Computed values

a-InGaZnO (In:Ga:Zn = 3:2:1), O atom (bonded to 3 In and 1 Zn; 3.76 Å from the defect) at interstitial H (charge -1; as a hydroxyl; nearest metals Ga at 2.3 Å, Zn at 2.5 Å, Ga at 2.6 Å, In at 2.8 Å and In at 2.8 Å)
functional: HSE06 on r2SCAN geometries
remark: such values missed their lab check; a learned potential made the glass; metals trap two of the electrons, and in HSE06 such forms are almost never as stable as charge +1; includes a lasting rearrangement of the glass
oxygen-17 quadrupolar coupling C_Q: 3.19 MHz

a 5-atom Ir cluster on monolayer MoTe2, lowest form found, unreacted with the surface
functional: rev-vdW-DF2
remark: the same calculation in r2SCAN+rVV10 missed its lab check
per-atom dissociation energy of the supported cluster into isolated adatoms: 1.33 eV
E/atom above the bulk metal: 2.73 eV
energy released per atom on forming the adsorbed cluster from free gas-phase atoms (positive if exothermic): 4.98 eV